First-principles data

## cubic Ca6Nb21C26 in Fm-3m, no. 225
r2SCAN meta-GGA results
atomic volume: 12.1 A^3/atom

## tetragonal Sc5Ir4Ga in P4/m, no. 83
r2SCAN meta-GGA results
bulk elastic modulus: 156 GPa

## tetragonal silver bifluoride in P4/mbm, no. 127
r2SCAN meta-GGA results
density: 5.47 g/cm^3
energy above the convex hull of competing phases: 12 meV/atom
atomization energy per atom: 3.16 eV/atom

## triclinic CH3NH3TlGe2Cl6 in P1, no. 1
r²SCAN+rVV10 results
atomic volume: 18.7 A^3/atom